Simulation summary

the gas-phase ion-pair formation e⁻ + CoCp(NMe3) → CoCp⁻ + NMe3⁺ + e⁻ by r2SCAN-D4//ωB97X-D3(BJ) (remark: not checked against measurements; a structure keeps a stray imaginary mode) -> thermochemical threshold energy at 0 K 8.05 eV